DFT results

Q: What does r2SCAN give for ZrSr2O3F2 (space group P4/nmm)?
A: The enthalpy of formation is -3.73 eV/atom.

Q: What does HSE06 give for Sr2N2Cl (space group C2/c)?
A: The enthalpy of formation is -1.16 eV/atom.

Q: What does LC-ωPBE give for antifluorite Li2Te ((001) plane strained biaxially by -0.5%)?
A: The theoretical band gap Eg is 7.29 eV.

Q: What does PBEsol give for FrInO2 (space group I-42d) (-2% uniaxial strain along [100])?
A: The εs is 13.2.

Task: estimate the SevenNet-0 (machine-learned potential) result for LiKF2 (space group R-3m).
Answer: enthalpy of formation -2.64 eV/atom

Q: What does SevenNet-l3i5 (machine-learned potential) give for PtCo2Mn (space group P4/mmm) (remark: without LO-TO splitting)?
A: The top zone-centre optical mode is 232 cm^-1.

Q: What does LDA give for Sr2AsCl (space group R-3m) ((0001) plane strained biaxially by +3%)?
A: The theoretical lowest direct band-gap energy E_dir is 1.314 eV.

Q: What does HSE06 give for Zn4V3 (space group P6/mmm)?
A: The softest optical mode frequency at q = 0 (negative if unstable) is 93.42 cm^-1.

Task: estimate the PBEsol result for CuSr (space group R-3m) (uniaxially strained by -1% along [0001]).
Answer: softest optical mode frequency at q = 0 (negative if unstable) 72.46 cm^-1

Task: estimate the PBEsol result for CdRbP (space group P6_3/mmc).
Answer: enthalpy of formation -0.33 eV/atom

Task: estimate the r2SCAN+D3(BJ) result for Ga5InSe5S (space group Cm) (at 3 GPa).
Answer: volume 22.9 Å3/atom

Task: estimate the HSE06 result for Ag3Cs3As2 (space group R-3m).
Answer: theoretical lowest direct band-gap energy E_dir 2.101 eV

Q: What does AM05 give for RuNbV2 (space group P4/mmm)?
A: The near-Fermi-level density of states (DOS, window half-width ≈ 0.4 eV) is 0.696 states/eV per atom.

Task: estimate the PBEsol result for Al5P4As (space group Imm2) (at 2 GPa) (remark: without LO-TO splitting).
Answer: top zone-centre optical mode 455 cm^-1

Task: estimate the r2SCAN result for MgCaCs2P2 (space group P-4m2).
Answer: softest optical mode frequency at q = 0 (negative if unstable) 54.91 cm^-1, directionally averaged lattice thermal conductivity κL at 300 K 1.473 W m-1 K-1, κL perpendicular to c at 300 K 1.802 W m-1 K-1, phonon thermal conductivity along the c-axis at 300 K 0.813 W m-1 K-1 and Tr(κL)/3 at 300 K with zero isotopic mass variance 1.481 W m-1 K-1

Q: What does r2SCAN give for NiPdSi2 (space group Pmm2)?
A: The volume is 12.8 Å3/atom.

Task: estimate the PBEsol result for CdB2O4 (space group Cccm) (remark: doubtful).
Answer: mh* (harmonic average over directions) 1.689 mₑ

Q: What does vdW-DF-C09 give for Mg4BaGe3 (space group P4/mmm)?
A: The near-Fermi-level density of states (DOS, window half-width ≈ 0.2 eV) is 0.143 states/eV per atom.

Task: estimate the PBEsol result for Sn2Zn2Cu4Se7S (space group P1).
Answer: volume 22.2 Å3/atom

Q: What does PBEsol give for Ga2In2ScN5 (space group R3m)?
A: The conduction-band effective mass is 0.14 mₑ.

Q: What does LDA give for AlZnAgSc (space group F-43m) (remark: doubtful: the average over energy may be far from the value at the Fermi level itself, and can even change the other way)?
A: The near-Fermi-level density of states (DOS, window half-width ≈ 0.2 eV) is 0.296 states/eV per atom.

Q: What does PBEsol give for Sn2PAs (space group R3m)?
A: The softest optical mode frequency at q = 0 (negative if unstable) is 38.98 cm^-1.

Q: What does PBEsol give for Ga2In5As3P4 (space group R3m)?
A: The bulk elastic modulus is 64 GPa.

Q: What does HSE06 give for GeTiO4 (space group Cc)?
A: The theoretical lowest direct band-gap energy E_dir is 6.285 eV.